{"compound": "In4SnTe4", "space_group": "Pa-3", "method": "r²SCAN+D3(BJ)-ATM", "remark": "without LO-TO splitting", "highest phonon wavenumber at q = 0 (without LO–TO splitting) [cm⁻¹]": 190}
{"compound": "monoclinic Ti4MoSe8", "space_group": "C2/m", "method": "PET-OMat-S (machine-learned potential)", "remark": "without LO-TO splitting", "highest phonon wavenumber at q = 0 (without LO–TO splitting) [cm⁻¹]": 307}
{"compound": "LiLu2OsO6", "space_group": "P21/c", "method": "SevenNet-0 (machine-learned potential)", "remark": "without LO-TO splitting", "highest phonon wavenumber at q = 0 (without LO–TO splitting) [cm⁻¹]": 670}
{"compound": "rhombohedral KScTe2", "space_group": "R-3m", "method": "LDA", "remark": "without LO-TO splitting", "highest phonon wavenumber at q = 0 (without LO–TO splitting) [cm⁻¹]": 243}
{"compound": "tetragonal AgAu2AsTe4", "space_group": "I-42m", "method": "PET-MAD-S 1.6 (machine-learned potential)", "remark": "without LO-TO splitting", "highest phonon wavenumber at q = 0 (without LO–TO splitting) [cm⁻¹]": 168}
{"compound": "Y2MnNi4Sb3", "space_group": "P-4m2", "method": "MACE-MPA-0 (machine-learned potential)", "remark": "without LO-TO splitting", "highest phonon wavenumber at q = 0 (without LO–TO splitting) [cm⁻¹]": 260}
{"compound": "PdPt6Au2In3", "space_group": "P3m1", "method": "MACE-MPA-0 (machine-learned potential)", "remark": "without LO-TO splitting", "highest phonon wavenumber at q = 0 (without LO–TO splitting) [cm⁻¹]": 162}
{"compound": "monoclinic Ca2Cu2Cr2TeS5", "space_group": "Pm", "method": "PET-OMat-S (machine-learned potential)", "remark": "without LO-TO splitting", "highest phonon wavenumber at q = 0 (without LO–TO splitting) [cm⁻¹]": 312}